DFT results

vacancy-ordered double perovskite ZrCs₂Cl₆ was studied in r2SCAN+rVV10, where its per-atom electron population of the occupied Cs(5p) states equals 6.0, its centroid of the occupied Cs 5p PDOS (E_VBM = 0) equals -5.68 eV, its per-atom electron population of the occupied Zr(4d) states equals 2.4, its per-atom electron population of the occupied Cl(3p) states equals 5.5 and its centroid of the occupied Cl 3p PDOS (E_VBM = 0) equals -1.17 eV.

Within HSE, C₁₄H₁₅ClN₂O (P1̄) is found to have a calculated band gap of 2.86 eV.

Sr3Zn4Al2 (C2/m) was studied in r²SCAN, where its C46 equals -6.6 GPa.

HgLiFrPo₂ (Cmme) was studied in r2SCAN+rVV10, where its avg. Bader charge (Fr) equals 0.76 e, its avg. Bader charge (Li) equals 0.88 e, its avg. Bader charge (Hg) equals 0.01 e and its avg. Bader charge (Po) equals -0.82 e.

the Ba-Pd-Sn compound Ba₃Pd₄Sn₄ (Immm) was studied in r²SCAN, where its per-atom electron population of the occupied Ba(5p) states equals 6.0, its normalized first moment of the occupied Ba 5p projected density of states about EF equals -13.52 eV, its per-atom electron population of the occupied Pd(4d) states equals 9.4, its normalized first moment of the occupied Pd 4d projected density of states about EF equals -2.89 eV, its per-atom electron population of the occupied Sn(5s) states equals 1.6 and its normalized first moment of the occupied Sn 5s projected density of states about EF equals -7.14 eV.

the Ca-Co-In compound CaCo₂In₉ (P6/mmm) was studied in r²SCAN, where its Ca 3d projected DOS at the Fermi level (states/eV per Ca atom) equals 0.21, its Co 3d projected DOS at the Fermi level (states/eV per Co atom) equals 0.69, its In 5s projected DOS at the Fermi level (states/eV per In atom) equals 0.056 and its In 5p projected DOS at the Fermi level (states/eV per In atom) equals 0.14.

the rhodium zinc phosphide Rh₆ZnP₄ (P6̄m2) was studied in r²SCAN, where its per-atom electron population of the occupied Rh(4d) states equals 8.2, its normalized first moment of the occupied Rh 4d projected density of states about EF equals -3.25 eV, its per-atom electron population of the occupied Zn(3d) states equals 10, its normalized first moment of the occupied Zn 3d projected density of states about EF equals -7.62 eV, its per-atom electron population of the occupied P(3p) states equals 3.4 and its normalized first moment of the occupied P 3p projected density of states about EF equals -5.51 eV.

Within r²SCAN, CsMnSe₂O₈ (C2/m) is found to have a shortest Se–O distance of 1.62 Å, a shortest Mn–O distance of 1.94 Å and a shortest Cs–O distance of 3.17 Å.